DFT results

compound & method & remark & result \\
\hline
elementary step CCCHO* + * → CHCC* + O* on Cu(111) & harmonic transition-state theory on optB88-vdW//rev-vdW-DF2 & the same calculation in rev-vdW-DF2 missed its lab check on barriers & log10 k_fwd (s⁻¹) at 200 °C -4.8; log10 k_fwd (s⁻¹) at 300 °C -1.9; log10 k_fwd (s⁻¹) at 400 °C 0.1; base-10 logarithm of the per-site reverse rate constant in s⁻¹ at 300 °C and unit coverages 5.8 \\
CH₂CHCCH₂ + O → CH₂CCHCH + OH reaction with all species adsorbed on Ir(111) & harmonic transition-state theory on RPBE//rev-vdW-DF2 & - & log10(kf/s⁻¹) at 200 °C, per site at unit coverages -0.9; log10(kf/s⁻¹) at 300 °C, per site at unit coverages 1.6; log10(kf/s⁻¹) at 400 °C, per site at unit coverages 3.4; base-10 logarithm of the per-site reverse rate constant in s⁻¹ at 300 °C and unit coverages 4.0 \\